Calculated properties

## Sr$_{8}$Ir$_{4}$CoPd$_{3}$ (R3m, no. 160)
SevenNet-0 (machine-learned potential) results
remark: without LO-TO splitting
highest Γ-point phonon frequency: 185 cm-1

## PtCuZn$_{4}$ (C2/m, no. 12)
PET-OMAD-S (machine-learned potential) results
remark: without LO-TO splitting
highest Γ-point phonon frequency: 211 cm-1

## Ca8Te3SeH8 (C2/m)
PET-OMat-S (machine-learned potential) results
remark: without LO-TO splitting
highest Γ-point phonon frequency: 1012 cm-1

## Ga$_{2}$BN$_{3}$ (Imm2, no. 44)
r2SCAN results
remark: without LO-TO splitting
highest Γ-point phonon frequency: 904 cm-1